Computed values

Co2AlSi (P4/mmm), (110) surface, 15.2 Å film by LDA (remark: doubtful: it includes the strain energy of another functional's geometry) => surface formation energy 2.21 J/m2
HfTiMnRh (P4mm), (110) surface, 10.9 Å film by vdW-DF2 (remark: doubtful: it includes the strain energy of another functional's geometry) => surface formation energy 1.91 J/m2
delafossite ScAgO2, (11-20) surface, 6.4 Å film by r²SCAN+D3(BJ) => surface formation energy 1.34 J/m2
Zr4N3 (I4/mmm), (100) surface, 6.8 Å film by HSEsol (remark: doubtful: it includes the strain energy of another functional's geometry) => surface formation energy 1.76 J/m2
Li2Ba2ThS5 (C2/m), (010) surface, 8.4 Å film by r2SCAN => surface formation energy 0.78 J/m2
CaScTiPt2 (I-4m2), (100) surface, 6.6 Å film by r²SCAN+SOC => surface formation energy 1.43 J/m2
L12 TaRh3, (111) surface, 13.3 Å film by r2SCAN => surface formation energy 2.62 J/m2
FrNa2AsS4 (I-42m), (100) surface, 7.2 Å film by SCAN+rVV10 (remark: doubtful: it includes the strain energy of another functional's geometry) => surface formation energy 0.31 J/m2
Nb3W2Mo4 (P-3m1), (10-10) surface, 3.9 Å film by r2SCAN => surface formation energy 3.12 J/m2
CuTa2O6 (P-1), (001) surface, 17.8 Å film by PBEsol (remark: not the ground state) => surface formation energy 1.36 J/m2
HfMn6Sn6 (P6/mmm), (10-11) surface, 8.2 Å film by r2SCAN (remark: doubtful) => surface formation energy 0.88 J/m2
Mg4Pt2GaSi (P-6m2), (11-20) surface, 6.5 Å film by HSE06 (remark: doubtful: it includes the strain energy of another functional's geometry) => surface formation energy 1.22 J/m2
Ag8As (I4/mmm), (100) surface, 17.3 Å film by r2SCAN => surface formation energy 1.02 J/m2
anticotunnite Li2O, (010) surface, 9.3 Å film by optB88-vdW => surface formation energy 1.02 J/m2
AgCu9 (P4/mmm), (101) surface, 5.1 Å film by PBEsol => surface formation energy 1.76 J/m2
ScHfN2 (P4/mmm), (110) surface, 6.7 Å film by HSE06 (remark: doubtful: it includes the strain energy of another functional's geometry) => surface formation energy 1.53 J/m2
VWGeSi3 (Amm2), (010) surface, 6.8 Å film by MACE-MPA-0 (machine-learned potential) => surface formation energy 1.63 J/m2
Mo4C3 (R3m), (11-20) surface, 7.5 Å film by HSE12 (remark: doubtful: it includes the strain energy of another functional's geometry) => surface formation energy 2.79 J/m2
ScZr4Ru5 (P4/mmm), (110) surface, 9.1 Å film by r2SCAN => surface formation energy 2.37 J/m2
BaRh2Ge2 (I4/mmm), (101) surface, 11.8 Å film by BEEF-vdW (remark: doubtful: it includes the strain energy of another functional's geometry) => surface formation energy 1.14 J/m2
Y2ZnAl (Fm-3m), (110) surface, 12.6 Å film by r2SCAN => surface formation energy 1.22 J/m2
In3GaP2Sb2 (R3m), (11-20) surface, 4.3 Å film by r²SCAN+D3(BJ)-ATM => surface formation energy 0.53 J/m2
VMo4GeSi2 (I4/mcm), (101) surface, 4.3 Å film by r2SCAN => surface formation energy 2.08 J/m2
LuCuO2 (R-3m), (11-20) surface, 5.1 Å film by AM05 (remark: doubtful: it includes the strain energy of another functional's geometry) => surface formation energy 1.25 J/m2